hydroxylated α-cristobalite SiO2(101) (single silanols, 4.9 OH/nm²), C atom (in C7H9O3Ru; bonded to H, 2 C and Ru; one of 2 alike) of the adsorbed product of the step O-Ru(EtCp)* + O3 → O-Ru(EtCpO3)* (earlier: Ru(EtCp)(dmpd) binds at O-H and loses dmpd as Hdmpd; dmpd = 2,4-dimethylpentadienyl), coverage 0.61 per nm² by r2SCAN+rVV10 (remark: the product may have lower forms) => interatomic distance between bonded C and H atoms 1.08 angstrom, C-C bond length (min) 1.42 angstrom, largest bonded C–C distance 1.51 angstrom, interatomic distance between bonded C and Ru atoms 2.14 angstrom, height h above the top non-H atom of the adsorbate-free slab 2.1 angstrom